Computed values

We ran HISS on the Pt-Cu compound Pt2Cu3 (R-3m, No. 166) and found that its DOS within ~0.2 eV of E_F is 0.256 states/eV per atom.

When ScZr3 (P-6m2) is calculated with DFT (r2SCAN), the DOS within ~0.2 eV of E_F is 1.019 states/eV per atom, the Fermi-surface average of v_F is 2.434 10⁵ m/s, the Drude plasma energy ħω_p averaged over directions is 2.870 eV, the free-carrier plasma energy in the ab plane is 3.203 eV, the ω_p ∥ c is 2.046 eV and the direction-averaged resistivity scaling figure of merit (ρ_0λ) is 20.47 10⁻¹⁶ Ω m².